Calculated properties

- amorphous mixed oxide of indium, gallium and zinc in the atomic proportions 3:1:2, O atom (bonded to 2 In and 1 Ga; 3.73 Å from the defect) at an O vacancy (charge +2; the missing O was bonded to 3 In; nearest metals In at 2.1 Å, In at 2.2 Å, In at 2.6 Å, In at 2.7 Å and Zn at 3.6 Å): HSE06 on r2SCAN geometries (remark: such values missed their lab check; a learned potential made the glass) quadrupole coupling C_Q of ¹⁷O 5.04 MHz
- amorphous InGaZnO4 of low density (5.53 g/cm³), O atom (bonded to 1 In, 1 Ga and 2 Zn; 3.06 Å from the defect) at an O vacancy (charge 0; the missing O was bonded to 2 In and 1 Ga; nearest metals In at 1.9 Å, In at 2.0 Å, Ga at 2.9 Å, Zn at 3.9 Å and Zn at 4.0 Å): LAK on r2SCAN geometries (remark: such values missed their lab check; a learned potential made the glass) quadrupole coupling C_Q of ¹⁷O 1.63 MHz